DFT results

r²SCAN-D4//rev-vdW-DF2 predicts that solid Zn(tmeda)ICl (molecular crystal, space group C2/c, 4 formula units per primitive cell) (remark: the same calculation in rev-vdW-DF2 missed its lab check on differences between like compounds) has a magnitude of the static lattice energy (vibrations neglected) of 122.8 kJ mol⁻¹, a latent heat of sublimation at 298 K, estimated by subtracting 2RT from the static energy of 117.8 kJ mol⁻¹ and a ΔE_disp (D4 part of the static sublimation energy) of 49.2 kJ mol⁻¹.

r2SCAN gives Sb at the N position (Sb_{N}) in β-Si3N4 (charge state 0, at the N site coordinated by 3 Si at 1.73–1.74 Å) (remark: leaves out electrons in basins with no nucleus) a 2-atom average of the N net atomic charge (Bader) at 3.3 Å from the defect center of -2.31 e, an atoms-in-molecules (AIM) charge of one nitrogen atom 3.6 Å from the defect's center of -2.31 e, an atoms-in-molecules (AIM) charge of one silicon atom 3.7 Å from the defect's center of 3.09 e, an atoms-in-molecules (AIM) charge of one silicon atom 4.3 Å from the defect's center of 3.09 e and an atoms-in-molecules (AIM) charge of one nitrogen atom 4.7 Å from the defect's center of -2.31 e.

PBEsol on HSE06 geometries gives Cu at the Zr position (Cu_{Zr}) in monoclinic ZrO2 (P2_1/c) (charge 0, spin 1/2, about C1 symmetry, nucleus: Zr with 7 O at 2.05 to 2.28 Å, 2.11 Å from the atom with the most spin) (remark: hardly checked against measurements for such a metal; the isotropic part lacks core polarization) a Zr-91 spin-dipolar hyperfine constant A_dip (A∥ = A_iso + 2A_dip) of 0.34 MHz.

TASK gives (C_O + H) near the a-SiO2/a-InGaZnO4 interface (model 2) (distance from interface 1 into the amorphous SiO2: 1.7 Å) (remark: one site in one model; the same calculation in HSE06 missed its lab check) an E(+1/0) − E_V, with E_V of amorphous InGaZnO4 of 1.85 eV.